Computed values

Within HSE06 on r²SCAN geometries, an O atom (bonded to 1 In and 2 Ga at 1.83 to 2.04 Å) in low-density amorphous InGaZnO<sub>4</sub> (4.75 g/cm³) (defect-free, melt-quenched sample 6) (remark: such values missed their lab check; a learned potential made the glass) is found to have a ¹⁷O QCC (C_Q) of 5.79 MHz.